## Li2Sr3Zn2P4 (No. 164)
r2SCANh results
computed energy gap: 1.3 eV

## LaAgCdSb2 (P3m1)
HSE06 results
computed energy gap: 0.5 eV